compound, symmetry, system, functional, remark, result
α-cristobalite SiO2(101) with 4.9 single silanols per nm², -, "surface O atom (bonded to H and Si, and to Cu of the adsorbate; level with the adsorbate-free surface's top heavy atom) beside the adsorbed product of the step O-H* + Cu(dmap)2 → O-Cu(dmap)* + Hdmap (dmap = 1-dimethylamino-2-propoxo), coverage 0.61 per nm²", r2SCAN+rVV10, the product may have lower forms, oxygen–hydrogen bond length 0.97 angstrom; oxygen–silicon bond length 1.65 angstrom; substrate–adsorbate bond distance d(O–Cu) 2.24 angstrom
orthorhombic titanium disilicide (TiSi2), No. 63, "I interstitial (I(i)), I kicks out one Si and occupies its site, HI and H2 partial pressures of 1 bar each, neglecting compound formation", r²SCAN, "not checked against measurements; the lowest interstitial has a host atom off its site, which may take a high barrier to reach; the small cell strains the interstitial, raising its energy", log10 of the equilibrium concentration of dissolved I in atoms per host atom at 100 °C -125.1; log10 of the equilibrium concentration of dissolved I in atoms per host atom at 400 °C -71.8; log10 of the equilibrium concentration of dissolved I in atoms per host atom at 800 °C -47.0
reaction IrCl(CO)3(g) + SiHCl3(g) → Ir(SiCl3)(CO)3(g) + HCl(g), -, -, transition-state theory with Eckart tunneling on ωB97M-V//ωB97X-D3(BJ), not checked against measurements, log10 of the high-pressure-limit rate constant (cm³ molecule⁻¹ s⁻¹) at 100 °C -21.7; log10 of the high-pressure-limit rate constant (cm³ molecule⁻¹ s⁻¹) at 200 °C -20.4; log10 of the high-pressure-limit rate constant (cm³ molecule⁻¹ s⁻¹) at 300 °C -19.6; log10 of the high-pressure-limit rate constant (cm³ molecule⁻¹ s⁻¹) at 400 °C -19.0
Sn guest atoms at the symmetric (10-13)[1-210] tilt boundary of hcp Ru, -, "solute in place of Ru, solute density per area 2.25 nm⁻²", LAK + Landauer transport, the same calculation in r2SCAN missed its lab check on pure metals' clean boundaries; may not be converged, ΔγGB (specific resistance change from the clean GB) 0.206 fΩ m²; RA product 0.524 fΩ m²; mean electron reflectivity 48.1 %; G/A (Landauer) 0.9168 ×10¹⁵ S/m²
amorphous GeO2, -, "one HF molecule, at one cell's lowest site, centred 2.63 Å from the nearest atom of the undisturbed glass, closest contact H to O 1.72 Å", rev-vdW-DF2 on r2SCAN+rVV10 geometries, not checked against measurements; a learned potential made the glass, "solution energy E_sol (gas-phase reference, negative = bound) -0.65 eV"
c-boron nitride, -, "Fe interstitial (Fe(i)), 1 × 10²⁰ cm⁻³ defects in the -1 charge state, 1 unpaired electron each, excluding scattering by free carriers", r2SCAN + T-matrix and Boltzmann transport, this method missed its lab check on dopants that give free carriers; the defect's scattering is probably a little low; leaves out scattering by the defect's spin or reorientation, mean phonon relaxation rate due to defect scattering at 3 THz 3.1 ns⁻¹; mean phonon relaxation rate due to defect scattering at 4 THz 390 ns⁻¹; mean phonon relaxation rate due to defect scattering at 6 THz 40 ns⁻¹; mean phonon relaxation rate due to defect scattering at 8 THz 280 ns⁻¹; mean phonon relaxation rate due to defect scattering at 12 THz 260 ns⁻¹; mean phonon relaxation rate due to defect scattering at 16 THz 220 ns⁻¹
Si2H6(ads) on Br-precovered Mo(321) with an Br areal density of 6.3 × 10^14 cm⁻², -, 1.11 nm² surface supercell, optB88-vdW//rev-vdW-DF2, the same calculation in rev-vdW-DF2 missed its lab check on clean surfaces; an adsorbed state may be short-lived; it may split as it lands, adsorbate binding energy (negative = attractive) -0.90 eV; weakening of adsorption relative to the clean surface (positive if weaker) 1.63 eV
pristine Si(001)(2×1), -, "band of the scissor of GeH2 bonded to Ge (mixed with the scissor of GeH2 bonded to two Ge; one mode per cell) at the reacting site after the step Ge2H6(g) → Ge2H5* + H* (at the two atoms of one dimer (bare Si and bare Ge)), 2.4 nm² supercell", rev-vdW-DF2, the product may have lower forms, harm. freq. 804 1/cm
amorphous In-Ga oxide (In:Ga = 1:1), -, "In atom (bonded to 6 O at 2.07 to 2.36 Å), defect-free, quenched sample 8", HSE06 on r2SCAN geometries, "such values missed their lab check, which had only other elements; a learned potential made the glass", ¹¹⁵In nuclear quadrupole coupling constant (C_Q) 187 MHz
"single C adatom on bare CoSi2(111), ending in a Si-Co-Si trilayer", -, -, transition-state theory on rev-vdW-DF2 with r2SCAN+rVV10's prefactor, the same calculation in r2SCAN+rVV10 missed its lab check on barriers, site-to-site jump frequency per path along the easiest direction at 25 °C 62 s⁻¹; site-to-site jump frequency per path along the easiest direction at 100 °C 11000 s⁻¹; site-to-site jump frequency per path along the easiest direction at 250 °C 4e+06 s⁻¹; site-to-site jump frequency per path along the easiest direction at 400 °C 1e+08 s⁻¹
"Si0.5Ge0.5(100), with OH on each dimer's Si and H on its Ge, on alternate sides of the row", -, "reacted SiH2I2 (split into H2ISi (on Ge) and I (on Si)), coverage 0.82 per nm²", r2SCAN on r2SCAN+rVV10 geometries, one random arrangement of the alloy; other products may be lower, adsorbate-induced VL shift vs. the surface before adsorption 0.32 eV
"TiF3-NH2 + H2O2 reaction (aq, Ti–N cleavage, O–O retained, cluster model of oxidized Ti nitride surface)", -, "3 additional explicit water molecules, 1 M etchant, pathway in which the metal first binds the incoming group", ωB97M-V/C-PCM//B3LYP-D4, "this method missed its lab check; the metal has fewer neighbors than in many solids, so may react far more easily than its film; the metal may hold too few waters; ωB97M-V's barriers on metals are below measured ones", "ΔG‡(25 °C, largest rise from reactants or any earlier minimum) 39.7 kJ mol⁻¹; log10 of the per-bond transition state theory rate in s⁻¹ at 25 °C in 1 M etchant 5.8"
single Y atom on freestanding monolayer 1H-WS2 with an O_S substitutional defect in the upper face, -, -, rev-vdW-DF2 on r2SCAN+rVV10 geometries, not checked against measurements, "out-of-plane diffusion barrier across the sheet from the top side, from the landing site 6.07 eV; bottom-to-top penetration barrier (Eb) from the as-landed adsorbed state 4.83 eV"
tetragonal rutile tin(IV) oxide, -, "Tc on the Sn site (Tc(Sn)), total magnetic moment 2 μB for q = +1 and 3 μB for q = 0", HSE06 + one-dimensional multiphonon theory, "depends on where the coupling is taken; such values missed their lab check badly, and real capture can be far faster", "hole capture cross section by direct multiphonon emission at 300 K for the defect in charge state 0 8.8e-20 cm²; hole capture cross section by direct multiphonon emission at 150 K for the defect in charge state 0 8.3e-20 cm²; hole capture cross section by direct multiphonon emission at 450 K for the defect in charge state 0 1.2e-19 cm²; nonradiative hole capture coefficient at 300 K, direct multiphonon emission, for a centre initially in charge state 0 8.7e-13 cm³/s; activation energy of the hole capture cross section near 300 K for charge state 0 0.01 eV"
HfZrO4, Pc, "Si on Hf's site next to Si on Hf's site, polar orthorhombic phase, Hf and Zr in alternate (001) planes, charge -1, spin 1/2, about C1 symmetry, nucleus: Si with 5 O at 1.71 to 1.83 Å, part of the defect, 6.45 Å from the atom with the most spin", r2SCAN on HSE06 geometries, this charge is never the stable one, atomic spin population (Voronoi partitioning) 0.000 electrons
gas-phase dissociative ionization e⁻ + SiEt(NMe2) → SiEt + NMe2⁺ (rearranged) + 2 e⁻, -, -, CCSD(T)//ωB97X-D3(BJ), not checked against measurements, thermochemical threshold Eth(0 K) 9.79 eV